Calculated properties

ThNi₄B (P6/mmm, #191) was studied in r2SCAN, where its magnetic moment equals 0.0 μB/atom.
Zr₄Rh₂N (Fd-3m, #227) was studied in PBEsol, where its magnetic moment equals 0.0 μB/atom.
NbMoSe₄ (Pmmn, #59) was studied in r2SCAN+rVV10, where its magnetic moment equals 0.0 μB/atom.
Within HSE06, CaMgZnN₂ (P3m1, #156) is found to have a magnetic moment of 0.0 μB/atom.
Bi17ScIn6O36 (P1) was studied in r2SCANh, where its magnetic moment equals 0.0 μB/atom.
Within r2SCAN, CaCu₉Ga₄ (I4/mcm, #140) is found to have a magnetic moment of 0.0 μB/atom.
rhombohedral bismuth selenide was studied in r2SCAN, where its magnetic moment equals 0.0 μB/atom.
Within r2SCAN+D4, NbSeS (P-3m1, #164) (remark: the magnetic order is undecided) is found to have a magnetic moment of 0.3 μB/atom.